compound & space group & system & theory & result \\
\hline
SrPdFeAs2 & F222 & - & DFT-HSE06 & total magnetic moment per atom 0.00 μB/atom \\
Nb2TaN3 & I4/mmm, #139 & - & LAK & calculated band gap E_g 0.00 eV \\
HfPd7 & Fm-3m, #225 & under an applied pressure of 3 GPa & DFT-HSE06 & calculated band gap E_g 0.00 eV \\
rock-salt CdTe & - & (110) plane strained biaxially by +0.75% & SCAN & N(E) within ~0.2 eV of E_F 0.442 states/eV per atom; average Fermi velocity 5.360 10⁵ m/s; strain energy E_s 0.452 meV per atom; direction-averaged in-plane stress σ_ip (positive for tension) 0.616 GPa \\
SrTiV2O8 & C2/m & - & RS-DDH & calculated band gap E_g 4.35 eV \\
MgZn3STe3 & Amm2, #38 & ε_[100] = -1%, uniaxial & DFT-HSE06 & CBM effective mass 0.16 m_e \\
CrAu4 & I4/m, #87 & ferromagnetic alignment & DFT-PBEsol & cell length a 6.409 Å; lattice parameter c 4.007 Å; ρ_calc 16.95 g/cc; mean nearest-neighbor separation 2.825 Å \\
RuAgF6 & P-31c, #163 & under an applied pressure of 5 GPa & DFT-HSE06 & calculated band gap E_g 2.10 eV \\